First-principles data

formula; symmetry; case; method; remark; result
Na2Li2Ba3SrH12; P-4m2, #115; magnesium-on-lithium substitution (Mg_Li), site fraction 1/4; DFT-PBE; -; "calculated largest spacing between adjacent energy levels near the Fermi level 1.819 eV; calculated highest occupied to lowest unoccupied eigenvalue gap 0.000 eV"
CdI2-type HfS2; -; neutral hydrogen at an interstitial site (H_i), 27-site supercell; optB88-vdW; doubtful; "total spin magnetic moment of the cell 0.209 Bohr magnetons; largest on-site spin moment 0.019 Bohr magnetons"